Computed values

Calculations on a chromium-for-germanium substitution (CrGe) in α-GeTe (space group R3m) with DFT-HSE06 yield a charge-state transition level (−1/0) referenced to the VBM of 0.48 eV and a charge-state transition level (−1/0) under the CBM of 0.24 eV.
Calculations on a complex of a strontium-for-lanthanum substitution and an aluminum vacancy (SrLa–VAl) in rhombohedral perovskite AlLaO₃ with DFT-r2SCAN (remark: the host may rearrange around Sr_La–v_Al(+1); a lower state of Sr_La–v_Al(+1) may be missing; the host may rearrange around Sr_La–v_Al(0); a level of Sr_La–v_Al may be missing) yield a charge-state transition level (0/+1) referenced to the VBM of -0.13 eV.
Calculations on Ca on Ti's site in CaTi2O5 (space group Pbam) (site 4h at 0.12 0.64 0.5) with r2SCAN with HSE06 band edges yield a charge-state transition level (+3/+4) referenced to the VBM of 0.50 eV.
Calculations on an oxygen interstitial (Oᵢ) in Zr₃Ba₄O₁₀ (space group I4/mmm) with r2SCAN with HSE06 band edges (remark: further charges may be stable) yield a charge-state transition level (0/+2) referenced to the VBM of 0.16 eV.